Formula, Case, Theory, Remark, Result
α-cristobalite SiO2(101) with 4.9 single silanols per nm², "band of the O-H stretch of hydrogen-bonded OH bonded to Si (the higher in wavenumber of 2 such; one mode per cell) at the reacting site after the step Ge-O-H* + Hf(NMe2)4 → Ge-O-Hf(NMe2)3* + HNMe2 (earlier: GeCl4 binds at O-H and loses Cl as HCl, then H2O replaces the grafted group's Cl with OH, releasing HCl (three times)), 1.6 nm² cell", r2SCAN+rVV10, not checked against measurements; the product may have lower forms, absolute IR intensity A per cell (E-field perpendicular to the surface) 190 km/mol
(0001)-oriented β-Si3N4 with 6.0 OH and 6.0 NH surface species per nm², "band of the Si-O stretch of OH bonded to Si (the higher in wavenumber of 2 such; one mode per cell), 1.5 nm² surface cell", DFT-PBEsol, "not checked against measurements; rough, from few k-points", IR band intensity per simulation cell (sum over both field directions parallel to the surface) 0.5 km/mol
amorphous InGaZnO4 with 6.9 OH per nm², "band of the symmetric Si-O stretch of O bonded to Ga and Si (mixed with the Ga-O stretch of O bonded to Ga and Si; one mode per cell) at the reacting site after the step O-H* + O-SiH2(NHtBu)* → (O)2SiH2* + tBuNH2 (earlier: SiH2(NHtBu)2 binds at O-H and loses NHtBu as tBuNH2), 1.2 nm² cell", rev-vdW-DF2, "not checked against measurements; one small patch, and a learned potential made the glass; the product may have lower forms", absolute IR intensity A per cell (E-field perpendicular to the surface) 95 km/mol
pristine Mo(110), "band of the umbrella of CH3 bonded to N (one mode per cell) at the reacting site after the step NMe2* → NMe* + CH3* (earlier: NMe2 is adsorbed alone), 1.1 nm² surface cell", r2SCAN+rVV10, not checked against measurements; the product may have lower forms, absolute IR intensity A per cell (E-field perpendicular to the surface) 2.7 km/mol
hydroxylated monoclinic HfO2(-111) with terminal and bridging OH densities of 2.3 and 2.3 nm⁻² respectively, "band of the O-H stretch of OH bonded to Hf (one mode per cell) at the reacting site before the step OH* + MeSO3H → O3SMe* + H2O, 1.3 nm² surface cell", rev-vdW-DF2, not checked against measurements, absolute IR intensity A per cell (E-field perpendicular to the surface) 12 km/mol
pristine Al(111), "band of the bend of CH bonded to two C (mixed with the C-C stretch of CH bonded to two C; the 4th highest in wavenumber of 6 such; one mode per cell) at the reacting site after the step RuCp2 → Ru(C5H5)* + C5H5*, 1.1 nm² surface cell", rev-vdW-DF2, not checked against measurements; the product may have lower forms, absolute IR intensity A per cell (E-field perpendicular to the surface) 0.1 km/mol
a-Al2O3 (7.2 OH/nm²), "band of the bend of OH bonded to Al (mixed with the antisymmetric Al-O stretch of OH bonded to three Al; the lower in wavenumber of 2 such; one mode per cell) at the reacting site before the step O-H* + HfCl4 → O-HfCl3* + HCl, 1.1 nm² surface cell", DFT-PBEsol, "not checked against measurements; one small patch, and a learned potential made the glass; other bonds also changed, which the equation doesn't show; less sure, as it couples to atoms that were held", absolute IR intensity A per cell (E-field perpendicular to the surface) 41 km/mol
"GaAs(110), with one OH on each top Ga and one H on each top As", "band of the O-H stretch of weakly hydrogen-bonded OH bonded to Ga (one mode per cell) at the reacting site after the step O-H* + MoO2Cl2 → O-MoO2Cl* + HCl, 1.4 nm² cell", DFT-PBEsol, "not checked against measurements; the product may have lower forms; rough, from few k-points", IR band intensity per simulation cell (sum over both field directions parallel to the surface) 280 km/mol
"Si0.5Ge0.5(100) with OH on the Si atom and H on the Ge atom of every dimer, alternating sides along the row", "band of the Si-O stretch of OH bonded to Si (mixed with the bend of OH bonded to Si; motion of the slab's own bonds; the higher in wavenumber of 2 such; 3 modes per cell) at the reacting site before the step O-H* + HfCl4 → O-HfCl3* + HCl, 1.2 nm² surface cell", rev-vdW-DF2, not checked against measurements; one random arrangement of the alloy, absolute IR intensity A per cell (E-field perpendicular to the surface) 19 km/mol
Ge(111):H with one H on every atop site, "band of the antisymmetric Hf-N stretch of N bonded to two C and Hf (mixed with the rock of CH3 bonded to N; symmetric N-C stretch of CH3 bonded to N; 2 modes per cell) at the reacting site after the step Ge-H* + Hf(NMe2)4 → Ge-Hf(NMe2)3* + HNMe2, 1.2 nm² surface cell", rev-vdW-DF2, not checked against measurements; the product may have lower forms, absolute IR intensity A per cell (E-field perpendicular to the surface) 0.0 km/mol
"O/Ru(0001) at θ = 1/4 ML, hcp hollow sites, (2×2)", "band of the C-C stretch of CH bonded to two C and two Ru (mixed with the bend of CH bonded to two C and two Ru; C-C stretch of CH bonded to two C and Ru; one mode per cell) at the reacting site after the step RuCp2 → C10H9Ru* + H* (RuCp2 dissociates at a C-H bond of a ring), 1.0 nm² surface cell", DFT-PBEsol, not checked against measurements; the product may have lower forms, absolute IR intensity A per cell (E-field perpendicular to the surface) 1.0 km/mol
4H-SiC(0001):OH (1 OH per top Si), "band of the O-H stretch of hydrogen-bonded OH bonded to Hf and Si (the higher in wavenumber of 2 such; one mode per cell) at the reacting site after the step O-H* + Hf(NMe2)4 → O-Hf(NMe2)3* + HNMe2, 1.0 nm² surface cell", r2SCAN+rVV10, not checked against measurements; an idealized termination; the product may have lower forms, absolute IR intensity A per cell (E-field perpendicular to the surface) 4.1 km/mol